Simulation summary

Crystal; Space group; System; Method; Surface energy σ [J m-2]
Sc₂GaN₃(100) slab; #36; 16.1 Å thick film; r2SCAN meta-GGA; 1.66